Computed values

formula	space group	system	functional	remark	surface energy [J/m2]	experiment
W2MoSi6	C2/m	(100) surface, 11.7 Å film	MACE-MPA-0 (machine-learned potential)	-	2.2	-
(010) La2GaAl2As surface	#44	4.3 Å thin film	MACE-MPA-0 (machine-learned potential)	-	0.9	-
(11-20) ordered CdS0.5Se0.5 surface	#166	6.0 Å thin film	PW91	-	0.7	-
(11-20) L11 PtCu surface	#166	9.6 Å thin film	PBE	-	1.9	-
(001) baddeleyite-type NbNO surface	#14	5.1 Å thin film	MACE-MPA-0 (machine-learned potential)	-	1.1	-
(11-20) PbSnSSe surface	#160	4.3 Å thin film	optB88-vdW	doubtful: it includes the strain energy of another functional's geometry	0.3	-
(100) KMgSb surface	#129	9.7 Å thin film	PBE	-	0.4	-
(110) MnFePtGa surface	#216	4.2 Å thin film	PBEsol	doubtful: it includes the strain energy of another functional's geometry	2.1	-
(101) L10 PdPt surface	#123	9.0 Å thin film	EAM (force field)	-	1.9	-
(010) NbMn surface	#65	8.9 Å thin film	PBEsol	-	2.2	-
(100) NiSi surface	#59	9.0 Å thin film	WC	doubtful: it includes the strain energy of another functional's geometry	1.7	-
(100) Ga2AlSb3 surface	#119	6.6 Å thin film	PBE	-	0.5	-
(100) theta-Al2O3 surface	-	11.5 Å thin film	MACE-MPA-0 (machine-learned potential)	-	0.6	Al2O3 (phase not stated): mean surface energy = 0.905 J/m² (face)
(110) rock-salt CdO surface	-	8.3 Å thin film	PBE+D3	-	1.5	CdO (Fm-3m): mean surface energy = 0.5 J/m² (rough surface enthalpy from heat of dissolution of powder, heat of solution calorimetry)
HgZnSeTe	R3m	(11-20) surface, 8.6 Å film	PBE+D3	doubtful: it includes the strain energy of another functional's geometry	0.3	-
(100) ordered Ta0.5Nb0.5P surface	#44	8.3 Å thin film	PBEsol	-	3.1	-
(11-20) LiAlS2 surface	#156	9.4 Å thin film	PET-MAD-S 1.6 (machine-learned potential)	-	0.3	-
HfSnS4	Pc	(010) surface, 12.6 Å film	MACE-MPA-0 (machine-learned potential)	-	0.3	-
(11-20) SiC surface	#166	4.6 Å thin film	rev-vdW-DF2	doubtful: it includes the strain energy of another functional's geometry	2.6	SiC (hexagonal, P63mc): mean surface energy = 3 J/m²
HfWO4	P21	(100) surface, 9.8 Å film	rSCAN	doubtful: it includes the strain energy of another functional's geometry	1.4	-
Ru2NiAl3	Cmmm	(100) surface, 6.2 Å film	MACE-MPA-0 (machine-learned potential)	-	2.2	-
(11-20) MgZr surface	#166	6.1 Å thin film	optB88-vdW	doubtful: it includes the strain energy of another functional's geometry	1.4	-
(10-10) wurtzite BP surface	#186	11.1 Å thin film	RPBE	doubtful: it includes the strain energy of another functional's geometry	1.5	-
PbSiC2	P3m1	(11-20) surface, 6.8 Å film	PET-OMat-S+D3(BJ) (machine-learned potential)	-	1.3	-